## CaTi2GeO6 (#225), at p = 3 GPa
PBEsol results
lowest optical phonon at the zone centre (negative if imaginary): -237.2 cm⁻¹

## hexagonal MoP, +2.4% isotropic strain within the (0001) plane
PET-OMat-S (machine-learned potential) results
lowest optical phonon at the zone centre (negative if imaginary): 344.9 cm⁻¹

## Ti-W-Al compound TiWAl6 (#123), ε_biax = -2.4% in the (001) plane, all other strains zero
PBE results
lowest optical phonon at the zone centre (negative if imaginary): 136.4 cm⁻¹

## potassium lanthanum hafnium selenide KLaHf2Se6 (#123)
MACE-MPA-0 (machine-learned potential) results
lowest optical phonon at the zone centre (negative if imaginary): -62.08 cm⁻¹